Calculated properties

[DFT-r2SCAN] Ti5RuPd4 (P4/mmm): Curie Weiss temperature = 253 K
[HSE06+SOC] Ba3ScTe5 (P63/mcm): undoped Seebeck coefficient (300 K) = 1 μV/K